Computed values

Ru(0001) (clean surface), reaction Ti(NMe2)4 → Ti(NMe2)3* + NMe2* (Ti(NMe2)4 = tetrakis(dimethylamido)titanium) at a full inhibitor layer of acetylacetone (enol) (bound by Hacac → C5H7O2* + ½ H2; 2.5 per nm²), less one molecule per cell,, surface cell area 1.57 nm², p = 10 Pa | transition-state theory on optB88-vdW//r2SCAN+rVV10 (remark: not checked against measurements; from a constrained structure, not a true saddle; the inhibitors move aside, over an unknown barrier; with estimated vibrations) | log10 of the first-order rate constant for reaction of the adsorbed species, in s⁻¹, at 250 °C -9.8